DFT results

Task: estimate the r2SCAN result for an O atom (bonded to 1 In, 1 Ga and 1 Zn; to 2 In, 1 Ga and 1 Zn without the defect; 3.34 Å from the defect) at interstitial H (charge -1; as a hydroxyl; nearest metals In at 2.6 Å, Zn at 2.6 Å, Ga at 2.7 Å, In at 2.7 Å and In at 2.7 Å) in amorphous InGaZnO4 (remark: such values missed their lab check; a learned potential made the glass; metals trap two of the electrons, and in HSE06 such forms are almost never as stable as charge +1).
Answer: electric quadrupole coupling constant C_Q of the O-17 nucleus 4.30 MHz and electric field gradient asymmetry parameter 0.25

Q: What does HSE06 + Boltzmann transport with a constant mean free path give for Lu2Pd2In (P4/mbm) (r2SCAN structure) (remark: not checked against measurements)?
A: The orbital contribution to the transverse MR ratio (3-axis avg., B·λ = 100 T·nm) is 3.3 %, the orbital contribution to the transverse MR ratio (3-axis avg., B·λ = 1000 T·nm) is 55 %, the longitudinal Lorentz-force magnetoresistance Δρ/ρ0 (three-axis mean, B × mean free path = 100 T nm) is 1.2 % and the longitudinal Lorentz-force magnetoresistance Δρ/ρ0 (three-axis mean, B × mean free path = 1000 T nm) is 13 %.

Task: estimate the rev-vdW-DF2//r²SCAN+rVV10 result for the reaction Hf(NMe2)4 → C8H23HfN4* + H* (by C-H scission; Hf(NMe2)4 = tetrakis(dimethylamido)hafnium) at a full inhibitor layer of acetylacetone (enol) (bound by Hacac → C5H7O2* + ½ H2; 3.3 per nm²), less one molecule per cell, on Mo (110), bare (surface cell area 1.54 nm²) (remark: not checked against measurements; from a constrained structure, not a true saddle).
Answer: TS energy relative to separated reactants 0.22 eV, reaction barrier from the adsorbed state 0.88 eV and change in transition-state energy due to the inhibitor (inhibited − uninhibited, most favorable site on each) 3.04 eV

Task: estimate the HSE06 result for HfO2 with the monoclinic P21/c structure, Sm acceptors on 6.25% of the cation sublattice, O-site vacancies (1.56%) providing charge compensation (σ = 0, single SQS configuration, Hf30Sm2O63) (remark: not checked against measurements; 4f levels left out).
Answer: computed VBM–CBM gap (counting any defect levels) 5.5 eV

Q: What does harmonic transition-state theory on r²SCAN+rVV10//rev-vdW-DF2 give for the loss of one H atom from adsorbed (CH3)3CNH2 to the Cu(111) surface, leaving CH3C(CH2)(CH3)NH2* and H* (remark: the same calculation in rev-vdW-DF2 missed its lab check on barriers)?
A: The log₁₀ of the forward rate constant kf (s⁻¹) at 200 °C is -1.1, the log₁₀ of the forward rate constant kf (s⁻¹) at 300 °C is 1.3, the log₁₀ of the forward rate constant kf (s⁻¹) at 400 °C is 2.9, the log₁₀(k_−1/s⁻¹), reverse step, per site with θ = 1 for each reacting adsorbate, T = 300 °C is 6.5 and the common logarithm of the reaction probability per molecule striking the surface from the gas at 300 °C is -6.4.

Q: What does RPBE//rev-vdW-DF2 give for AlBrI adsorbed on Al-terminated Al3Ta(110) (remark: the same calculation in rev-vdW-DF2 missed its lab check)?
A: The formation energy (reference phases: Al(s), HBr(g), HI(g), H2(g)) is -2.70 eV.

Q: What does ωB97M-V without VV10//ωB97X-D3(BJ) give for gaseous HtBu-amd (name: N,N'-di-tert-butylacetamidine)?
A: The dipole moment μ is 2.18 D and the orientationally averaged static electronic polarizability is 21.3 Å^3.

Task: estimate the PBEsol result for NiZr3O (Cmcm) (r²SCAN meta-GGA geometry, axes labelled b, c, a from longest to shortest).
Answer: ⟨vF⟩ 3.29 ×10⁵ m/s

Task: estimate the scalar-relativistic r²SCAN result for a pair of neutral Li and Pt atoms in vacuum (sign convention: + for a positive Pt end, state: lowest found).
Answer: μ at 0.9 Å separation -2.12 D, μ at 1 Å separation -2.57 D, μ at 1.1 Å separation -2.72 D, μ at 1.2 Å separation -2.73 D, μ at 1.3 Å separation -2.76 D and μ at 1.4 Å separation -2.84 D

Q: What does DD-r²SCAN give for the carbon-oxygen pair (C_{N}–O_{i}) in beta-Si3N4 (energetically preferred configuration in each charge state) (remark: not checked against measurements)?
A: The Ω_rel for q = -1 with EF at the valence-band maximum is 4.0 Å^3, the relaxation volume ΔV_rel of the -1 charge state, Fermi energy at the conduction band edge is 1.7 Å^3, the dΔE_f/dε for (001) in-plane biaxial strain (positive in tension), q = -1, εF = 0 at the VBM is -6 meV/%, the dE_f/dε for uniaxial stress ∥ [100] (ε > 0 in tension, q = -1, EF = E_VBM, min. over orientations) is -36 meV/% and the formation energy change per unit tensile strain under [100] uniaxial stress, highest value over orientations, q = -1, EF at the valence band maximum is 50 meV/%.

Task: estimate the PBEsol on rescaled r²SCAN geometries result for a free-standing (111) slab, 1.19 nm thick, of ZrN (Fm-3m) (9-atomic-layer slab with two Zr-terminated surfaces) (remark: this method missed its lab check on elements' work functions).
Answer: work function 4.37 eV

Task: estimate the r2SCAN result for a Zn atom (bonded to 3 O and 1 H; to 4 O without the defect; 1.78 Å from the defect) at an O vacancy holding two H (charge +2; as one H on metal and a hydroxyl; the missing O was bonded to 1 Ga and 3 Zn; nearest metals Ga at 1.7 Å, Zn at 2.0 Å, Zn at 2.1 Å, Zn at 2.4 Å and Ga at 3.3 Å) in amorphous oxide with a metal composition of In:Ga:Zn = 1:3:6 (remark: not checked against measurements; a learned potential made the glass; includes a lasting rearrangement of the glass; without the cell's charged background, about 0.2 eV higher per unit of positive charge; with the core hole its sign may differ).
Answer: initial-state Zn 1s core-level shift (CLS) from the mean Zn binding energy in the defect-free film 0.84 eV and defect-induced initial-state shift in the Zn 1s binding energy of the same atom 0.83 eV

Q: What does HSE06 give for the boron-vacancy pair (B_{Si}–V_{O}) in α-quartz SiO2 (charge 0, spin 1/2, about C1 symmetry, nucleus: B with 3 O at 1.36 to 1.37 Å, part of the defect, 3.6 Å from the atom with the most spin) (remark: in a test radical the isotropic part was over 25% off the all-electron value)?
A: The isotropic ¹¹B hyperfine coupling constant is -0.70 MHz and the ¹¹B anisotropic hyperfine constant b (A∥ = a + 2b) is 0.86 MHz.

Task: estimate the PBEsol result for the band of the antisymmetric deformation of SiH3 bonded to Ge (2 modes per cell) at the reacting site after the step SiH3Cl(g) → SiH3* + Cl* (at the two atoms of one dimer (bare Ge and bare Ge)) on Si(001)-(2×1) slab with the remaining surface sites passivated by hydrogen (2.4 nm² surface cell) (remark: the product may have lower forms).
Answer: intensity-weighted band centre (harmonic) 888 cm^-1

Task: estimate the HSE06 result for Cu on Ti's site in tetragonal SrTiO3 (I4/mcm) (charge -2, spin 1/2, about C1 symmetry, nucleus: Ti with 6 O at 1.86 to 2.06 Å, 3.84 Å from the atom with the most spin, mean of 2 alike) (remark: hardly checked against measurements for such a metal; some of the distortion may be the host's own).
Answer: ⁴⁷Ti hyperfine matrix eigenvalue with the smallest absolute value -5.03 MHz, ⁴⁷Ti hyperfine matrix eigenvalue with the second-largest absolute value -5.08 MHz, ⁴⁷Ti principal hyperfine coupling constant (largest in magnitude) -7.47 MHz and core contribution to A_iso(⁴⁷Ti) 0.70 MHz

Q: What does r²SCAN+rVV10 give for a free-standing (100) film of 6 cation layers cut from antipolar orthorhombic (Pbca) HfO2 (indexed on a 10.0 × 5.2 × 5.0 Å cell, with 1 HF taken up on each face per 26 Å² cell) (remark: not checked against measurements)?
A: The mean cation–fluorine bond length for 1-fold coordinated surface fluorine is 1.95 Å, the average partial charge (Bader) on surface F attached to 1 cation is -0.73 e, the ⟨dM–O⟩ for surface μ_2-O is 1.96 Å, the mean QTAIM charge of surface O with 2 nearest-neighbour cations is -1.21 e, the ⟨dM–O⟩ for surface μ_4-O is 2.19 Å and the mean QTAIM charge of surface O with 4 nearest-neighbour cations is -1.35 e.

Task: estimate the rev-vdW-DF2 result for the reaction chd* → cyclo[CH2CHCHCHCHCH]* + H* on Mo/N-terminated β-Mo2N(001) (chd: 1,3-cyclohexadiene) (remark: this method missed its lab check).
Answer: activation energy from the adsorbed reactant 0.61 eV and ETS − E(gas-phase reactant) -2.12 eV

Q: What does ωB97X-D3(BJ) give for the product complex of the gas-phase oxygen transfer MoCl4 + N2O → MoOCl4 + N2 (in the S = 1 spin state)?
A: The r_N–O (bond cleaved in the reaction) is 3.24 Å, the Mayer bond index of the N-O bond that the reaction cleaves is 0.00, the d(Mo–O) for the bond formed by the reaction is 1.63 Å and the Mo-O MBO (bond formed on reaction) is 2.16.

Task: estimate the r2SCAN result for S migration by the interstitial mechanism in RuSi (Pm-3m) (at the highest saddle for diffusion in three dimensions, S next to 3 Si and 2 Ru).
Answer: shortest S-Si interatomic distance 2.02 Å, shortest S-Ru interatomic distance 2.08 Å, separation of the sulfur atom from the closest ideal S-neighboring silicon lattice site 1.54 Å and sulfur hopping distance 1.67 Å

Q: What does detailed balance with unit sticking on r²SCAN+rVV10//rev-vdW-DF2 give for the TaF3 adsorbate on an ε-TaN(10-11) slab with N termination (remark: the same calculation in rev-vdW-DF2 missed its lab check on binding energies)?
A: The base-10 logarithm of the desorption rate constant in s⁻¹ at 200 °C is -38.8, the base-10 logarithm of the desorption rate constant in s⁻¹ at 300 °C is -29.0 and the base-10 logarithm of the desorption rate constant in s⁻¹ at 400 °C is -22.1.

Q: What does r2SCAN give for zinc-site gallium (Ga_{Zn}) in B4 ZnO (defect charge of +1)?
A: The mean Bader charge on 4 O atoms at 1.9 Å from the defect centre is -1.29 e, the Bader effective charge of an individual O atom at a distance of 3.2 Å from the defect center is -1.27 e, the mean Bader charge on 6 Zn atoms at 3.2 Å from the defect centre is 1.28 e and the mean Bader charge on 6 Zn atoms at 3.3 Å from the defect centre is 1.28 e.

Q: What does PBE0-D3(BJ)/SMD//B3LYP-D4 with 12 explicit outer waters give for the reaction [ZrF3(OH)(H2O)4] + HF ⇌ [ZrF4(H2O)4] + H2O in aqueous solution (remark: not checked against measurements, and ωB97M-V/SMD's mean absolute error on binding constants is 1.8 log units)?
A: The logarithmic equilibrium constant log K at 25 °C is 8.1.

Task: estimate the DD-PBE0 result for interstitial O in amorphous In-Ga-Zn oxide (In:Ga:Zn = 3:1:1) (at a site where it rests at charge 0 as a peroxide ion, with O bonded to Zn at 2.01 Å, Zn at 2.01 Å, Zn at 2.09 Å, and O bonded to Zn at 1.95 Å, In at 2.42 Å, Zn at 2.46 Å, Fermi level at the conduction band minimum, against ½O2) (remark: a learned potential made the glass; not checked against measurements, and a related check on crystals missed; one site in one model).
Answer: E_f (q = 0) 1.04 eV and E_f (q = -2) -1.16 eV

Q: What does LAK + Boltzmann transport with a constant mean free path give for Rh2CaSi2 (I4/mmm) (cell and coordinates from the r²SCAN meta-GGA) (remark: the same calculation in r2SCAN missed its lab check; the mean Hall coefficient's sign depends on the scattering that is assumed)?
A: The low-field Hall coefficient R0 for H ∥ a at T = 295 K is 2.02 ×10⁻¹⁰ m³/C, the initial slope dρ_H/dB of the ordinary Hall resistivity at 295 K for B ∥ c (negative if electron-like) is -2.50 ×10⁻¹⁰ m³/C and the orientationally averaged weak-field ordinary Hall coefficient at 295 K is 0.515 ×10⁻¹⁰ m³/C.

Q: What does optB86b-vdW on r²SCAN geometries give for interstitial Na in TiN (Fm-3m) (remark: not checked against measurements)?
A: The dissolution energy of Na, referenced to bulk Na is 9.80 eV.

Q: What does DD-PBE0 on HSE06 geometries give for Al on Zr's site in HfZrO4 (Pc) (polar orthorhombic phase, Hf and Zr in alternate (001) planes, charge 0, spin 1/2, about C1 symmetry, nucleus: Al with 6 O at 1.92 to 2.00 Å, part of the defect, 1.97 Å from the atom with the most spin) (remark: a lower, rearranged state exists; the isotropic part lacks core polarization)?
A: The isotropic ²⁷Al HFCC is -24.4 MHz and the ²⁷Al anisotropic hyperfine constant b (A∥ = a + 2b) is 0.94 MHz.

Q: What does B2GP-PLYP-D3(BJ)//ωB97X-D3(BJ) give for gaseous SiMe⁻ (triplet, anion of: methylsilicon) (remark: the singlet is spin-contaminated, so the true gap is probably about twice this)?
A: The singlet–triplet splitting ΔEST (singlet minus triplet, no ZPE) is 0.22 eV.

Q: What does HSE06 ΔSCF give for an N atom (bonded to 3 Si at 1.71 to 1.73 Å; 1.7 Å from the defect's centre; 6.2 Å into the amorphous Si3N4 from the interface) at a Si dangling bond (backed by three N) (charge -1; 5.4 Å into the amorphous Si3N4 from the interface) in a stack of SiO2 over Si3N4 (model #2) (remark: atoms' shifts narrowly missed their lab check; one small model of the interface; the defect has rebonded away from its first site; not converged with the cell's size)?
A: The defect-induced shift in the N 1s binding energy of the same atom is -0.36 eV.

Task: estimate the HSE06 (relaxed in HSE06) result for one added water molecule (whole or as two hydroxyls) in amorphous In-Ga oxide (In:Ga = 1:2) (at a site beside a void where it rests at charge 0 as two hydroxyls, with O bonded to In at 2.12 Å, In at 2.17 Å, and O bonded to Ga at 1.93 Å, In at 2.19 Å) (remark: a learned potential made the glass; not checked against measurements, and a related check on crystals missed; one site in one model).
Answer: total energy of the two-hydroxyl configuration minus that of the molecular configuration -0.20 eV

Q: What does scalar-relativistic r²SCAN give for a pair of neutral Te and Ta atoms in vacuum (ΔE = E_pair − ΣE_atom, lowest electronic state identified) (remark: not checked against measurements)?
A: The pair potential V(r) at r = 0.9 Å is 458.6 eV and the pair potential V(r) at r = 1 Å is 293.1 eV.

Task: estimate the r2SCAN result for an O atom (bonded to 2 In, 1 Ga and 1 Zn at 1.93 to 2.16 Å) in amorphous oxide with a metal composition of In:Ga:Zn = 2:1:1 (melt-quench model no. 5, without defects) (remark: such values missed their lab check; a learned potential made the glass).
Answer: electric quadrupole coupling constant C_Q of the O-17 nucleus 1.63 MHz and electric field gradient asymmetry parameter 0.56

Q: What does r2SCAN give for polar orthorhombic (Pca21) HfO2 with N on 3.12% of the anion sites and compensating vacancies on 1.56% of the O sites ((001) film at +2% biaxial strain, Hf32O61N2 cell) (remark: not checked against measurements)?
A: The cell length a is 5.347 Å, the b lattice parameter is 5.133 Å and the unit-cell edge c is 5.022 Å.